r2SCAN on r2SCAN+rVV10 geometries predicts that a Cl atom (in ClFH; bonded to H and F) of reacted ClF3 (split into ClF (on H) and 2 × F (on Ge)) on H/Ge(100)-(2×1) (1 ML, one H per dimer atom) (areal coverage of 0.78 per square nanometer) (remark: other products may be lower; less sure, as electrons probably drifted into a level that the hole pulls down) has an atoms-in-molecules (AIM) charge on Cl with the core vacancy present and its charge counted of 0.41 e and an adsorbate's uptake of Bader electrons in response to core ionisation (overstates the charge transfer) of 0.51.
r2SCAN on r2SCAN+rVV10 geometries gives a Cl atom (in Cl5W; bonded to W; one of 3 alike) of reacted WCl6 (split into Cl5OW (with O from the slab, on Al) and Cl (on Al)) on clean α-Al$_{2}$O$_{3}$(0001) (areal coverage of 0.73 per square nanometer) (remark: other products may be lower; less sure, as electrons probably drifted into a level that the hole pulls down) an atoms-in-molecules (AIM) charge on Cl with the core vacancy present and its charge counted of 0.08 e and an adsorbate's uptake of Bader electrons in response to core ionisation (overstates the charge transfer) of 0.18.
r2SCAN on r2SCAN+rVV10 geometries gives a Cl atom (bonded to Ga of the surface; accepting an H bond from O) of reacted SiMe3Cl (split into C3H10OSi (with OH from the slab, with no bond to the surface) and Cl (on Ga)) on (10-10) surface of GaN with one OH group bound to each outermost gallium atom and one hydrogen atom to each outermost nitrogen atom (areal coverage of 1.01 per square nanometer) (remark: other products may be lower) a ground-state Bader charge of Cl of -0.63 e, an atoms-in-molecules (AIM) charge on Cl with the core vacancy present and its charge counted of 0.08 e and an adsorbate's uptake of Bader electrons in response to core ionisation (overstates the charge transfer) of 0.25.
r2SCAN on r2SCAN+rVV10 geometries predicts that a Cl atom (bonded to Ta of the surface) of the adsorbed product of the step MoO2Cl2 → MoO2Cl* + Cl* on TaN(100) (cubic, clean, distorted) (areal coverage of 0.65 per square nanometer) (remark: the thin slab distorts; the surface is metastable, as it has a lower form; the program warned about the relaxation's electronic state; the product may have lower forms) has a ground-state Bader charge of Cl of -0.63 e, an atoms-in-molecules (AIM) charge on Cl with the core vacancy present and its charge counted of 0.01 e and an adsorbate's uptake of Bader electrons in response to core ionisation (overstates the charge transfer) of 0.47.